Simulation summary

formula; space group; case; method; density of broken bonds [per nm²]; longitudinal elastic stiffness along the plane's normal [GPa]
P; Cmce; mode I cleavage on (001), A17 structure, setting a < c < b, interplanar spacing at the cut 0.76 Å; r2SCAN+rVV10; 5.7; 60
Sb; R-3m; mode I cleavage on (0001), A7 structure, cleaved between atomic layers separated by 2.37 Å; DFT-r2SCAN; 18.4; 37